First-principles data

DFT-HSE06 run on TaRhCo4 in F-43m finished: E_f = -0.24 eV/atom
TM run on Sc2AsSe in R-3m finished: E_f = -1.61 eV/atom
DFT-PBEsol run on ordered In0.5GaAl0.5O3 in R-3, ε_biax = +0.75% in the (0001) plane finished: static dielectric constant = 14.1
DFT-PBEsol run on TaNbWC2 in P2/m finished: longitudinal wave speed cL in a polycrystal = 6.177 km/s, S-wave velocity of the polycrystalline material = 3.370 km/s, ΘD (elastic) = 486.6 K
r²SCAN+SOC run on Y6Pd2LiZn3 in I4mm finished: volume = 22.5 Å³ per atom
rMS-RPBEl run on CsKRbBiF6 in R3 finished: electron effective mass m* = 1.66 m_0
PBEsol+DMFT run on VTa in Cmmm finished: calculated bandgap energy = 0.00 eV
HISS run on ordered Mg0.2Hg0.8Se0.2Te0.8 in Imm2 finished: volume = 32.9 Å³ per atom